Q: What does RPBE on rescaled rev-vdW-DF2 geometries give for Pt in place of one Si atom 0.6 Å below the Si-terminated hexagonal MoSi2(10-11) surface (remark: the same calculation in rev-vdW-DF2 missed its lab check on pure metals)?
A: The substitution energy of Pt for Si relative to bulk Pt and bulk Si is 0.15 eV and the energy of the impurity at this site relative to the same kind of site 4.5 Å deep (negative means more stable here) is -1.11 eV.